DFT results

the gas-phase silylation CuCl + SiH4 → Cu(SiH3) + HCl
functional: r²SCAN-D4//ωB97X-D3(BJ)
remark: not checked against measurements; the saddle lies below the separated products
activation enthalpy at 298 K relative to the separated reactants on the singlet surface: 37.7 kJ/mol

Si0.5Ge0.5(100)-(2×1), with one H on each dimer atom, reaction Ge-H* + BCl3 → Ge-Cl* + BHCl2, 1.22 nm² cell, gas at 10 Pa
functional: transition-state theory on optB88-vdW//r²SCAN+rVV10
remark: r2SCAN+rVV10 missed its lab check on sticking probabilities; one random arrangement of the alloy
log10 of the net rate per site in s⁻¹ at 150 °C, ignoring competing reactions: -0.7
log10 of the net rate per site in s⁻¹ at 250 °C, ignoring competing reactions: -0.5
log10 of the net rate per site in s⁻¹ at 350 °C, ignoring competing reactions: -0.3
log10 of the net rate per site in s⁻¹ at 450 °C, ignoring competing reactions: -0.2

interstitial O in amorphous In-Zn oxide (In:Zn = 1:1), at a site where it rests at charge 0 as a peroxide ion, with O bonded to Zn at 2.01 Å, Zn at 2.09 Å, In at 2.22 Å, and O bonded to In at 2.15 Å, In at 2.46 Å, Fermi level at the conduction band minimum, against ½O2
functional: DD-PBE0
remark: a learned potential made the glass; not checked against measurements, and a related check on crystals missed; one site in one model
defect formation energy E^f[X^q] for q = 0: 0.82 eV
defect formation energy E^f[X^q] for q = -2: -1.34 eV

cubic Ni2Zn3Ge (space group Fd-3m, #227), geometry optimized at the r²SCAN level
functional: HSE06 hybrid DFT
Sharvin conductance per unit area through the (001) plane: 0.558 ×10¹⁵ S/m²
Sharvin conductance per unit area through the (110) plane: 0.567 ×10¹⁵ S/m²
Sharvin conductance per unit area through the (111) plane: 0.564 ×10¹⁵ S/m²

gas-phase dissociative electron attachment e⁻ + Hf(tBu)Cl3 → Hf(tBu)Cl2 + Cl⁻
functional: ωB97M-V//ωB97X-D3(BJ)
remark: not checked against measurements
thermodynamic threshold (T = 0 K): 1.85 eV

non-crystalline Al2O3 with 7.2 surface OH groups per square nanometer, reaction O-H* + MoOF4 → O-MoOF3* + HF at a full inhibitor layer of aniline (bound by aniline + OH* → C6H6N* + H2O; 4.5 per nm²), less one molecule per cell,, cell footprint 1.11 nm²
functional: rev-vdW-DF2//r²SCAN+rVV10
remark: not checked against measurements; a higher saddle may lie on the way; one patch of a glass that a learned potential made; the slab has a lower form
ETS relative to the separated reactants: 0.55 eV
activation barrier from the adsorbed state: 1.44 eV
inhibitor-induced shift in transition-state energy (inhibited minus uninhibited surface, each at its best site): 1.59 eV

cubic C (space group Fd-3m, #227), tensile axis ∥ [211], all other σij = 0
functional: r2SCAN meta-GGA
relative change in volume ΔV/V0 under 15% tensile strain: 13.5 %

reaction Ru(EtCp)* + O* → Ru* + cyclo[C(CH2CH3)CHCH(O)CHCH]* on Ru(10-11)
functional: rev-vdW-DF2
remark: this method missed its lab check; the path may rise further; only an estimate, as no saddle converged
reaction barrier referenced to the separately adsorbed reactants: 1.98 eV

a Si dangling bond (backed by two O and one Ge) near the interface of SiO2 on Ge(001), 1.1 Å into the amorphous SiO2 from interface 2, total charge +1, reaction: Si-H + H on an anion → bare Si + H2
functional: r²SCAN + transition-state theory with a kT/h prefactor
remark: one path at one site in one model; the bonds that change differ from those named; the reactants have a lower arrangement; the same calculation in HSE06 missed its lab check
decadic logarithm of the forward rate constant in 1/s, corrected for zero-point energy, at 125 °C: 8.6
decadic logarithm of the forward rate constant in 1/s, corrected for zero-point energy, at 400 °C: 10.6

wurtzite CdS, Sb on the Cd site
functional: r²SCAN+rVV10 with HSE06 band edges
(+2/+1) double donor level above the valence band: 0.40 eV
(+2/+1) double donor level below the conduction band: 1.83 eV

one Ir atom on free-standing graphene with a four-atom hole (one C and its three neighbours) whose 6 rim atoms each carry one H, where it lands
functional: r²SCAN+rVV10
QTAIM charge of Ir: 0.22 e
Hirshfeld magnetic moment of Ir: 0.81 μ_B
total magnetization: 1 μ_B
shortest Ir-C distance: 2.01 Å

amorphous InGaZnO4 with 6.9 OH per nm², surface Ga atom (bonded to 5 O; 1.8 Å below the surface's top heavy atom)
functional: r²SCAN+rVV10
remark: one small patch, and a learned potential made the glass; the surface is metastable, as it has a lower form
smallest bond length d(Ga–O): 1.91 Å
longest Ga–O bond length: 1.97 Å

amorphous indium-gallium oxide (1:5 In:Ga), O atom (neighbours Ga at 1.84 Å (which has 3 O), Ga at 1.88 Å (4 O), In at 2.20 Å (5 O); 2.05 Å from the defect) at an O vacancy (charge +1; the missing O was bonded to 1 In and 2 Ga; nearest metals Ga at 1.5 Å, Ga at 2.0 Å, In at 2.5 Å, Ga at 3.3 Å and Ga at 3.6 Å)
functional: r2SCAN meta-GGA
remark: a learned potential made the glass; this form is never the stable one in HSE06
spin-up minus spin-down s-electron count in the atomic PAW sphere: 0.007 electrons
np↑ − np↓ within the atomic PAW sphere: 0.075 electrons

the reaction PH* → H* + P* on Si-terminated MnP-type RhSi(011) (axes b < a < c)
functional: optB88-vdW//rev-vdW-DF2
remark: not checked against measurements
reaction energy with each species adsorbed separately: -0.12 eV

amorphous HfO2 with 6.7 OH per nm², dimethylbis(methylcyclopentadienyl)hafnium adsorbed on a full inhibitor layer of bis(dimethylamino)dimethylsilane (bound by SiMe2(NMe2)2 + H* → SiC4H12N* + C2H7N; 1.7 per nm²), less one molecule per cell,, 1.19 nm² cell, gas at 10 Pa
functional: transition-state theory on optB88-vdW//r²SCAN+rVV10
remark: not checked against measurements; one patch of a glass that a learned potential made; with estimated vibrations
log10 of the equilibrium fractional coverage by the intact molecule at 250 °C, ignoring reactions: -0.5

dissociative electron attachment to gas-phase LaO(OH) forming OH⁻ and LaO
functional: PBE0-D3(BJ)//ωB97X-D3(BJ)
remark: not checked against measurements
thermodynamic threshold (T = 0 K): 3.03 eV